Computed values

[DFT-LDA] RbAu₂Br₃ in Cmcm (remark: doubtful): orientationally averaged effective hole mass (harmonic average) = 0.916 m0
[GGA-PBE] MgO: orientationally averaged effective hole mass (harmonic average) = 0.849 m0
[PBE+D3(BJ)] β-Sn₃N₄: V/N = 17 Å³/atom
[GGA-PBEsol] D022 VPt₃ in I4/mmm, uniaxial strain ∥ [110]: -3%, transverse dimensions constant: theoretical band gap = 0.0 eV
[WC] CdZn3Te4 in Cm, -1.5% biaxial strain in the (001) plane: theoretical direct gap E_g,dir = 1.016 eV
[PET-OMat-S (machine-learned potential)] TaVCN in P31m, [11-20] axis strained uniaxially by -1.5%: ΔE vs. the undeformed cell = 3.763 meV/atom, uniaxial stress (+ tensile, − compressive) = -8.040 GPa
[DFT-LDA] Cs2CuInCl6 in P-3m1 (remark: doubtful: it includes the strain energy of another functional's geometry): heat of formation = -1.5 eV per atom
[RPBE] Pt3Ni3Pb2 in P-4m2 (remark: doubtful): electronic DOS in a window of about ±0.2 eV centered on the Fermi energy = 0.407 states/eV per atom